{"formula": "Zr(NMe2)4 adsorbed on fluorinated rutile SnO2(110), with 4.7 terminal F and 4.7 bridging F per nm²", "case": "coverage 0.78 per nm², reacted: its Zr on 2 F, rearranged, and in the adsorbate 1 N-N bond formed", "xc": "RPBE-D3//r²SCAN+rVV10", "remark": "not checked against measurements; electrons probably enter the slab's conduction band, so it's sensitive to the cell and method; depends on the slab's thickness; other products may be lower", "reactive adsorption energy from the gas (negative if exothermic) [eV]": -3.68}
{"formula": "Zr-O bond breaking by H₃PO₄(aq) in ZrO₂ modeled as a Zr(OH)F₂-OZr(OH)₃ cluster", "case": "3 further explicit waters, etchant at 1 mol/L, a path on which the metal first binds the new group", "xc": "ωB97M-V/SMD//B3LYP-D4", "remark": "this method missed its lab check; includes the metal's uptake of water; the metal may hold too few waters; forms with a further bridge, which can be much lower, were left out", "ΔG of the reactant complex vs. separated reactants (25 °C) [kJ mol⁻¹]": -104.0, "activation free energy from the separated reactants to the first transition state (Zr–O bond formation) at 25 °C [kJ mol⁻¹]": -97.4, "free energy of intermediate 1 (bond not yet cleaved, new ligand other than water bound to the metal) at 25 °C with respect to the separated reactants [kJ mol⁻¹]": -149.3, "Gibbs free energy change from the isolated reactants to the second transition state (hydrogen transfer) at 25 °C [kJ mol⁻¹]": -122.2, "Gibbs free energy change at 25 °C from the separated reactants to the second intermediate, with the bond intact and a new non-water ligand on the metal center [kJ mol⁻¹]": -142.6, "ΔG(isolated reactants → TS3) at 25 °C with the Zr-O bond forming in TS3 [kJ mol⁻¹]": -106.6}
{"formula": "low-density amorphous structure of InGaZnO₄ at 5.24 grams per cubic centimetre", "case": "O atom (bonded to 2 In and 1 Zn; to 3 In and 1 Zn without the defect; 3.25 Å from the defect) at interstitial H (charge +1; as a hydroxyl; nearest metals Zn at 2.5 Å, In at 2.7 Å, Zn at 3.0 Å, Zn at 3.1 Å and Ga at 3.4 Å)", "xc": "HSE06 on r²SCAN geometries", "remark": "such values missed their lab check; a learned potential made the glass; includes a lasting rearrangement of the glass", "¹⁷O NMR quadrupolar coupling parameter C_Q [MHz]": 4.51}
{"formula": "otherwise H-covered Si(001)-2×1", "case": "band of the antisymmetric Si-C stretch of C bonded to four Si (mixed with the rock of SiH2 bonded to C and Cl; the higher in wavenumber of 2 such; one mode per cell) at the reacting site after the step SiH2Cl2(g) → SiH2Cl* + Cl* (at the two atoms of one dimer (bare Si and bare C)), 2.4 nm² cell", "xc": "r²SCAN+rVV10", "remark": "not checked against measurements; the product may have lower forms", "integrated IR absorption intensity per cell, polarised along the surface normal [km/mol]": 0.1}
{"formula": "baddeleyite-type hafnium dioxide", "case": "La–C complex (LaHf–CO), on the O site with 3 Hf neighbours at a mean 2.08 Å, net spin 1 μB at charge +2 and 2 μB at charge +1, in a metastable form at charge +2", "xc": "r2SCAN meta-GGA", "remark": "it has rearranged away from the named sites; one charge is never the lowest (negative U); such energies were too low in their lab check", "vertical optical emission energy, conduction band to defect, charge +2 before capture [eV]": 1.59, "vertical defect-to-conduction-band transition energy, initial charge +1 [eV]": 4.22}
{"formula": "cubic ordered Ga₀.₂₅Al₀.₇₅P", "sg": "P-43m, no. 215", "case": "Ca substitutional on Ga (CaGa), an ordered alloy, in the growth that favours it most, with chemical potentials relative to the elements of -2.4 eV for Ca and -0.81 eV for Ga", "xc": "r²SCAN with HSE06 band edges", "remark": "not converged with the cell's size; the defect may not keep this charge in a larger cell; not checked against measurements", "E_f(q = +2, EF = E_VBM) [eV]": 3.46, "E_f(q = +1, EF = E_VBM) [eV]": 3.30}
{"formula": "triclinic ordered GeSe₀.₂₅S₀.₇₅", "sg": "P-1, no. 2", "case": "Cr interstitial (Crᵢ), an ordered alloy", "xc": "r²SCAN+rVV10 with HSE06 band edges", "remark": "a lower state may be missing; less sure for a partly filled d or f shell; a charge may not be stable", "trap level Et − Ev (3+/2+) [eV]": 0.28, "trap depth Ec − Et (3+/2+) [eV]": 1.34}
{"formula": "Al(C2H5)3 adsorbed on Al-terminated θ-CuAl2(001) precovered with 3.3 (Cp) per nm²", "case": "1.83 nm² cell", "xc": "rev-vdW-DF2", "remark": "a rough estimate, and no saddle; the path's top lies elsewhere", "penetration barrier through the adlayer, relative to the gas-phase molecule [eV]": 0.88}
{"formula": "amorphous In-Zn oxide (In:Zn = 1:5)", "case": "O atom (bonded to 4 Zn at 1.92 to 1.97 Å), defect-free, quenched sample 4", "xc": "LAK on r²SCAN geometries", "remark": "such values missed their lab check; a learned potential made the glass", "¹⁷O NMR quadrupolar coupling parameter C_Q [MHz]": 1.50}
{"formula": "GeO₂ (amorphous)", "case": "one N2 molecule", "xc": "r²SCAN+rVV10", "remark": "not checked against measurements; a learned potential made the glass", "solution energy E_sol at the lowest-energy site (gas-phase reference, negative = bound, median over 5 simulation cells) [eV]": -0.28, "median solution energy over 5 cells with zero-point correction (most favourable site in each, relative to the free gas, negative if bound) [eV]": -0.25}
{"formula": "cubic lanthanum(III) oxide", "case": "Si substitutional on O (SiO)", "xc": "HSE06 hybrid DFT", "remark": "r2SCAN misplaces the host's 4f levels; an unsure finite-size correction; the host's gap may be too narrow", "trap level Et − Ev (6+/5+) [eV]": 2.45, "trap depth Ec − Et (6+/5+) [eV]": 2.49}
{"formula": "additional gold atom in the amorphous HfSiO₄ matrix", "case": "charge -1, Fermi level at mid-gap, mean over cells' lowest sites", "xc": "r2SCAN meta-GGA", "remark": "not checked against measurements; a learned potential made the glass", "dissolution energy relative to bulk Au [eV]": 2.09, "solution energy relative to a free Au atom [eV]": -1.34}